According to DFT-PBE, Nb2Te [P-3m1] has a computed band gap of 0.00 eV.